Computed values

Within DFT (PBEsol), the point defect Sn_Al in Ag2CuAl (P4mm) (substituted fraction x = 1/8) is found to have a substitution energy of 0.93 eV.
The point defect Ag_Ti (8-fold site) in hexagonal pentatitanium trisilicide (substituted fraction x = 1/30) was studied in optPBE-vdW (remark: doubtful: it includes the strain energy of another functional's geometry), where its substitution energy equals 2.46 eV.
Within DFT (PBEsol), Se substituting for S (next to 3 Co and 1 S) in Co3CuS8 (R-3) (1 in 16) is found to have a substitution energy of 0.22 eV.
As substituting for Si in SmCuSi (P63/mmc) (1 in 8) was studied in DFT (PBEsol), where its substitution energy equals -1.19 eV.
Fe substituting for V (site 1 of 4) in ZrTi3V8 (P3m1) (1 in 24) was studied in DFT (r2SCAN), where its substitution energy equals -0.88 eV.
The point defect Se_Cl in Rb2GeCl4Br2 (I4/mmm) (substituted fraction x = 1/16) was studied in hybrid DFT (HSE06) (remark: doubtful: it includes the strain energy of another functional's geometry), where its substitution energy equals 2.36 eV.
Within r²SCAN+rVV10, the point defect Zr_Ti in dicobalt titanate (Imma) (substituted fraction x = 1/4) (remark: not the ground state) is found to have a substitution energy of -0.43 eV.
Within DFT-LDA, As substituting for S in Ag2CuSbS4 (I-42m) (1 in 16) (remark: doubtful: it includes the strain energy of another functional's geometry) is found to have a substitution energy of 1.02 eV.
Within DFT (PBEsol), the point defect Fe_Mo (site 2 of 4) in W3Mo5 (P4mm) (substituted fraction x = 1/20) is found to have a substitution energy of 0.69 eV.
Within MS1, the point defect Pd_Ga in α-silver gallate (R-3m) (substituted fraction x = 1/7) (remark: doubtful: it includes the strain energy of another functional's geometry) is found to have a substitution energy of 3.97 eV.
The point defect Pd_Cu (site 1 of 3) in Zr2NiCu3Si4 (P-4m2) (substituted fraction x = 1/12) was studied in MACE-MPA-0 (machine-learned potential), where its substitution energy equals -0.67 eV.
Within DFT (PBEsol), the point defect Sn_Cu (site 1 of 2) in kesterite Cu2ZnGeTe4 (substituted fraction x = 1/10) is found to have a substitution energy of 1.36 eV.
Within hybrid DFT (HSE06), Bi substituting for Hf (site 3 of 3) in Hf5TiN6 (P-6m2) (1 in 20) is found to have a substitution energy of 7.46 eV.
Within DFT (PBEsol), Co substituting for Ni (next to 11 Ni and 1 Ta) in TaNi8 (I4/mmm) (1 in 24) is found to have a substitution energy of 0.24 eV.
The point defect P_O (next to 2 Ru) in Ca2Ru2O7 (I41/amd) (substituted fraction x = 1/28) was studied in DFT (r2SCAN), where its substitution energy equals 4.33 eV.
Within hybrid DFT (HSE06), Se substituting for O in Zr3O (R-3c) (1 in 8) (remark: doubtful: it includes the strain energy of another functional's geometry) is found to have a substitution energy of 4.62 eV.
The point defect Nb_V in Sc2VRh5B2 (P4/mbm) (substituted fraction x = 1/4) was studied in DFT (PBEsol), where its substitution energy equals -0.08 eV.
The point defect Hf_V (6-fold site) in V7Ni6 (R-3m) (substituted fraction x = 1/28) was studied in DFT (r2SCAN), where its substitution energy equals 0.79 eV.
Within hybrid DFT (HSE06), Sb substituting for Si (9-fold site) in La5Si3O (Fmmm) (1 in 12) is found to have a substitution energy of -0.95 eV.
Ba substituting for Sr in SrMgNiGa (R3m) (1 in 8) was studied in hybrid DFT (HSE06), where its substitution energy equals 0.13 eV.
The point defect Si_Al in Au2Zn2Al (P2/c) (substituted fraction x = 1/6) was studied in r²SCAN+SOC (remark: doubtful: it includes the strain energy of another functional's geometry), where its substitution energy equals 1.12 eV.
Au substituting for Co in HfFeCo4 (F-43m) (1 in 16) was studied in MACE-MPA-0 (machine-learned potential), where its substitution energy equals 0.74 eV.
The point defect Zn_Pt in La2Pt2Pd4B (I4/mmm) (substituted fraction x = 1/8) was studied in rev-vdW-DF2 (remark: doubtful: it includes the strain energy of another functional's geometry), where its substitution energy equals 1.83 eV.
As substituting for Si (next to 2 Ge and 2 Sn) in Sn3Ge3Si2 (Pmm2) (1 in 8) was studied in DFT (r2SCAN) (remark: doubtful), where its substitution energy equals 0.04 eV.